Calculated properties

formula & symmetry & system & functional & substitution energy [eV] \\
\hline
Ba3Ac & P63/mmc, no. 194 & La replacing Ba (LaBa), 1 in 18 & PET-OMat-S (machine-learned potential) & 0.26 \\